First-principles data

c-C5* → CCCCC* step on the Mo (110) facet, ring-C5: a ring of bare carbon atoms | harmonic transition-state theory on r2SCAN+rVV10//rev-vdW-DF2 (remark: the same calculation in rev-vdW-DF2 missed its lab check on barriers) | log10 k_fwd (s⁻¹) at 200 °C 9.5 | log10 k_fwd (s⁻¹) at 300 °C 10.2 | log10 k_fwd (s⁻¹) at 400 °C 10.6 | log10 of the reverse rate constant in s⁻¹ at 300 °C -2.9
reaction Rh(acac)(cod)* → Rh(CH3C(O)CHC(CH2)O)(cod)* + H* on Rh(111) precovered with 3.8 NH per nm², 1.57 nm² cell, acac: acetylacetonate, cod: 1,5-cyclooctadiene | harmonic transition-state theory on RPBE//rev-vdW-DF2 (remark: the barrier may be too high, as the path starts above the reactants' lowest state; may be too fast, as any rise to the separated fragments isn't counted; the reactant is unbound in this method, so this means little) | log10 k_fwd (s⁻¹) at 200 °C 5.2 | log10 k_fwd (s⁻¹) at 300 °C 6.6 | log10 k_fwd (s⁻¹) at 400 °C 7.6
the reaction CH2CNHCH2* → CH2CNHCH* + H* on Ru(0001) | harmonic transition-state theory on optB88-vdW//rev-vdW-DF2 (remark: the same calculation in rev-vdW-DF2 missed its lab check on barriers) | log10 k_fwd (s⁻¹) at 200 °C 8.2 | log10 k_fwd (s⁻¹) at 300 °C 9.1 | log10 k_fwd (s⁻¹) at 400 °C 9.7 | log10 of the reverse rate coefficient in s⁻¹ per surface site at 300 °C, for unit coverages of the reacting species 7.6
CCHCHCH(C)O(a) → CHCHC(a) + CCHO(a) on the iridium (211) surface | harmonic transition-state theory on r2SCAN+rVV10//rev-vdW-DF2 (remark: the same calculation in rev-vdW-DF2 missed its lab check on barriers) | log10 k_fwd (s⁻¹) at 200 °C 6.1 | log10 k_fwd (s⁻¹) at 300 °C 7.4 | log10 k_fwd (s⁻¹) at 400 °C 8.4 | log10 of the reverse rate coefficient in s⁻¹ per surface site at 300 °C, for unit coverages of the reacting species -0.7